Simulation summary

Crystal, Symmetry, Method, Result
CuAsF5, C2/c, r2SCAN+rVV10, net magnetic moment 0.00 μB per atom
MnFeIr, Cmcm, r2SCAN meta-GGA, formation energy -0.21 eV per atom
Nb3Mo2C, P2_1/m, r2SCAN meta-GGA, volume 15.2 Å³ per atom
CsRb2As, Fm-3m, r2SCAN meta-GGA, net magnetic moment 0.00 μB per atom
Pt2TeSe4, Pm, r2SCAN+rVV10, formation energy -0.36 eV per atom
Sc3Sn4B, P2/c, "PET-MAD, harmonic, on a structure that the potential relaxed and DFT didn't", "lowest optical phonon at Γ (negative if imaginary) by a learned potential 13 cm⁻¹; highest phonon at Γ without the LO shift by a learned potential 836 cm⁻¹; lowest phonon among the waves that double the cell (negative if imaginary) by a learned potential 3 cm⁻¹; most imaginary phonon (negative, or 0 if there is none) by a learned potential 0 cm⁻¹; top of the phonon spectrum by a learned potential 836 cm⁻¹; mean phonon frequency by a learned potential 189 cm⁻¹"
BiCuInSe4, R-3m, r2SCAN+rVV10, density 6.68 g/cm³; energy above competing phases 32 meV/atom; cohesive energy 3.31 eV/atom; states at Fermi level 0.22 per eV per atom
ZnFe2S4, I-42m, r2SCAN meta-GGA, largest atomic moment 3.42 μB; magnetisation 0.00 T; lead of parallel spins over the best other order -498.9 meV per magnetic atom